Computed values

CsLiLa2S4 (Cmcm) (element: Li) was studied in r²SCAN+rVV10, harmonic, where its r2SCAN rms vibrational amplitude of Li per Cartesian direction at 298 K equals 0.124 Å.